Simulation summary

Formula; Space group; System; Theory; Remark; Result
3C-SiC; F-43m; Al on Si's site next to B on C's site, 3C polytype, charge -1, spin 1/2, about C3v symmetry; PBEsol on HSE06 geometries; -; "sum of Al atomic spin populations 0.13 electrons; sum of B atomic spin populations 0.41 electrons; sum of C atomic spin populations 0.35 electrons; sum of Si atomic spin populations 0.10 electrons"
clean (2×2)-reconstructed InN(0001) with indium adatoms; -; "reaction Si2H6(g) → SiH3* + SiH3* (dissociative adsorption; SiH3 goes to the In adatom and SiH3 to the In rest atom) at an adatom and the nearest rest atom (bare In and bare In), 1.30 nm² supercell"; transition-state theory on rev-vdW-DF2//r2SCAN+rVV10; "r2SCAN+rVV10 missed its lab check on barriers; a lower path may exist; its electronic state is in doubt"; "common logarithm of the barrier-crossing frequency per free site, in s⁻¹, from the gas at 1 Torr and 400 °C -1.3; common logarithm of the barrier-crossing frequency per free site, in s⁻¹, from the gas at 1 Torr and 550 °C -0.5; common logarithm of the barrier-crossing frequency per free site, in s⁻¹, from the gas at 1 Torr and 700 °C 0.0"